Calculations on an O atom (bonded to 3 In and 1 Zn; 3.62 Å from the defect) at interstitial H (charge -1; as a hydroxyl; nearest metals Zn at 2.5 Å, Zn at 2.6 Å, In at 2.7 Å, In at 2.7 Å and In at 2.8 Å) in amorphous In-Zn oxide (In:Zn = 5:1) with LAK on r2SCAN geometries (remark: such values missed their lab check; a learned potential made the glass; it may ionize in a larger cell; metals trap two of the electrons, and in HSE06 such forms are almost never as stable as charge +1; the sign means little, as η is near 1) yield a ¹⁷O C_Q of 2.49 MHz.